First-principles data

formula & symmetry & case & theory & remark & result \\
\hline
In & I4/mmm & body-centred tetragonal structure, in shear on (011) along [1-11], other stresses relaxed & DFT (r2SCAN) & in r2SCAN the structure is unstable, or nearly so, even before it's strained & strain normal to the plane (at 1.4% shear strain) 0.2 %; strain normal to the plane (at 3.5% shear strain) 0.9 %; strain normal to the plane (at 5.2% shear strain) 1.5 %; strain normal to the plane (at 6.1% shear strain) 1.9 %; strain normal to the plane (at 7% shear strain) 2.1 %; strain normal to the plane (at 7.4% shear strain) 2.4 % \\
amorphous Si2N2O with surface densities of 1.7 NH2, 3.4 OH and 3.4 NH per nm² & - & O atom (bonded to Si of the surface) of reacted O2 (split into O (on N) and O (on Si)), coverage 0.85 per nm² & r2SCAN+rVV10 & one small patch, and a learned potential made the glass; the surface is metastable, as it has a lower form; other products may be lower & bond length O-Si (to the surface) 1.64 Å; height above the adsorbate-free surface's top heavy atom -1.0 Å \\